According to MVS, a neutral C interstitial in PuH2 (Fm-3m) (24-atom cell) (remark: not the ground state) has a density of states within about 0.4 eV of the Fermi energy of 0.814 states/eV per atom, a spin polarization ratio near the Fermi energy of 75.18 %, a total spin moment per cell of 38.19 μB and a largest atomic spin magnetic moment of 4.883 μB.